{"compound": "Ge on Ga's site with added H near the interface of Al2O3 on GaN(0001)", "system": "3.5 Å into the GaN from interface 1, the Ga face, (0001), of GaN against Al2O3", "method": "hybrid DFT (HSE06)", "remark": "one site in one model; not checked against measurements", "H binding energy, interstitial reference 5.1 Å into the GaN (positive = bound), n-type limit with EF at the GaN CBM [eV]": 0.76}